Computed values

Sr2TeBr2 (space group No. 166), two-dimensional crystal, 3 layers by HSE06+D3 (remark: doubtful: the cell may not be fully relaxed) → theoretical E_gap 3.7 eV